At the PBEsol level, the band of the O-H stretch of hydrogen-bonded OH bonded to Si (the higher in wavenumber of 2 such; one mode per cell) at the reacting site after the step Si-O-H* + HfCl4 → Si-O-HfCl3* + HCl (earlier: SiCl4 binds at O-H and loses Cl as HCl, then H2O replaces the grafted group's Cl with OH, releasing HCl (three times)) on hydroxylated (101) face of α-cristobalite SiO2 with 4.9 OH nm⁻² present as single silanols (1.6 nm² surface cell) (remark: not checked against measurements; the product may have lower forms) shows an IR intensity per cell from the dynamic dipole normal to the surface of 200 km/mol.